DFT results

formula, symmetry, case, functional, remark, DOS within ~0.2 eV of EF [states/eV per atom]
AlZnLa (001) surface, "Pnma, no. 62", 11.2 Å slab, HSE06, -, 0.460
Ga3InAsSb3 (010) surface, "Cm, no. 8", 8.3 Å slab, r²SCAN, doubtful, 0.297
CrB-type yttrium monosilicide (001) surface, "Cmcm, no. 63", 11.4 Å slab, r²SCAN, -, 0.441
nickel selenide (0001) surface, "P63/m, no. 176", 5.6 Å slab, r²SCAN, -, 1.080
ZnSnSbBi, R3m, "(11-20) surface, 9.1 Å film", EV93, -, 0.103
Zn2InSb2, P-3m1, "(11-20) surface, 4.3 Å film", HSEsol+SOC, -, 0.314
Rh3HfGe2 (10-10) surface, "P63/mmc, no. 194", 3.7 Å slab, r²SCAN, -, 0.706
MoSnSe3Te, "Pm, no. 6", "nanosheet, 2 layers thick", r2SCAN+rVV10, -, 0.406